Simulation summary

Task: estimate the hybrid DFT (HSE06) result for tetragonal AgCu2GaO4 [I-42m, No. 121].
Answer: net magnetic moment 0.25 μB/atom

Q: What does DFT (PBEsol) give for orthorhombic PdPtScY [Amm2, No. 38]?
A: The volume is 19.9 Å³/atom.